Computed values

Task: estimate the rev-vdW-DF2 result for AsGa$_3$NP (P3m1, No. 156).
Answer: volume per atom 18.3 Å³/atom

Q: What does PBEsol give for Hf$_2$N$_4$TaZr (Pmm2, No. 25)?
A: The frequency of the lowest Γ-point optical mode (negative values denote imaginary frequencies) is 125.8 cm⁻¹.